DFT results

- GdRuNiSi2 (I-4m2, tetragonal), [001] axis strained uniaxially by +2.25%: LDA (VWN) calculated band gap 0.00 eV
- In2GaAlO6 (R3, rhombohedral), [1-100] axis strained uniaxially by -2.25%: HSE06@PBE calculated band gap 3.80 eV